| Crystal | Symmetry | Case | Functional | Result | experiment |
|---|---|---|---|---|---|
| Na3SrO8 | #69 | - | DFT (r2SCAN) | colour CIELAB (L*) 7; colour CIELAB (a*) 5; colour CIELAB (b*) -15; colour CIELAB (C*) 15 | - |
| Nb2Mg3O8 | #12 | - | DFT (r2SCAN) | hole mass (at 29° from the normal to the bc plane) 1.7 m_e; hole mass (along b) 4.7 m_e; hole mass (at 29° from c) 8.0 m_e | - |
| IrNiZr2 | #11 | - | DFT (r2SCAN) | states at Fermi level with spin-orbit coupling 0.75 per eV per atom; cohesive energy with spin-orbit coupling 6.27 eV/atom | - |
| AlGa3Pd2Sc2 | #8 | - | DFT (r2SCAN) | plasma frequency 4.10 eV; rms Fermi velocity 5.18 ×10⁵ m/s; resistivity times mean free path 16.0 ×10⁻¹⁶ Ω m²; lowest plasma frequency 3.59 eV; highest plasma frequency 4.65 eV; resistivity times mean free path along best axis 12.4 ×10⁻¹⁶ Ω m² | - |
| Cu5MgCl12 | C2/m | - | r²SCAN+U+rVV10 | energy above hull 13 meV/atom; density 3.35 g/cm³ | - |
| alpha-manganese telluride | #194 | - | r²SCAN+SOC | magnetic anisotropy constant -0.43 MJ/m³; magnetic anisotropy energy -0.13 meV per magnetic atom | - |
| RhCoMgGe | #216 | - | DFT (r2SCAN) | nearest neighbours (Co–Ge) 2.58 Å; nearest neighbours (Mg–Co) 2.58 Å; nearest neighbours (Mg–Rh) 2.58 Å | - |
| Rh3Y2Ca | #123 | - | DFT (r2SCAN) | interband ε2 (0.5 eV) 40; interband ε2 (0.75 eV) 35; interband ε2 (1 eV) 33; interband ε2 (1.25 eV) 19; interband ε2 (1.5 eV) 13; interband ε2 (2 eV) 8.6 | - |
| CoLa2GeO6 | #148 | - | r²SCAN+U | volume 11.9 Å³ per atom | - |
| CaAl2Si2O8 | P-3c1 | - | DFT (r2SCAN) | bulk modulus 105 GPa | CaAl2Si2O8 (anorthite P-1): bulk modulus = 83.1 GPa (single crystal, isothermal, K' fixed at 4, Al-Si order parameter 0.85, single-crystal X-ray diffraction) |
| K2PuNb3O12 | R-3m | - | DFT (r2SCAN) | volume 16.3 Å³ per atom | - |
| V4Y3EuO16 | #21 | Eu-151 Moessbauer spectrometry | DFT (r2SCAN) | isomer shift against EuF3 (Eu) 1.8 mm/s | - |
| InF2 | #12 | - | DFT (r2SCAN) | electrons per atom (filled shells, In 5s) 0.8; band centre from the valence band top (filled shells, In 5s) -3.77 eV; electrons per atom (filled shells, In 5p) 0.8; band centre from the valence band top (filled shells, In 5p) -3.33 eV; electrons per atom (filled shells, F 2p) 5.5; band centre from the valence band top (filled shells, F 2p) -3.91 eV | - |
| CuY3Ge3 | #12 | - | DFT (r2SCAN) | electrons per atom (filled shells, Y 4d) 2.1; band centre from the Fermi level (filled shells, Y 4d) -2.29 eV; electrons per atom (filled shells, Cu 3d) 9.7; band centre from the Fermi level (filled shells, Cu 3d) -3.61 eV; electrons per atom (filled shells, Ge 4s) 1.4; band centre from the Fermi level (filled shells, Ge 4s) -8.89 eV | - |
| PuGaRb2Br6 | #14 | - | r²SCAN+U | energy above hull 55 meV/atom; density 4.28 g/cm³ | - |
| TaNbMo4 | Cmmm | - | DFT (r2SCAN) | states at the Fermi level per eV per atom of its element (Ta 5d) 0.32; states at the Fermi level per eV per atom of its element (Nb 4d) 0.35; states at the Fermi level per eV per atom of its element (Mo 4d) 0.32 | - |